* sapphire (alumina), missing aluminum atom (VAl), charge +1, spin 1, about C1 symmetry, nucleus: Al with 6 O at 1.82 to 1.98 Å, 1.93 Å from the atom with the most spin: r²SCAN on HSE06 geometries (remark: the state is in doubt) aluminum-27 nuclear quadrupole coupling eQV_zz/h 3.12 MHz, Voronoi atomic spin population ρ -0.006 electrons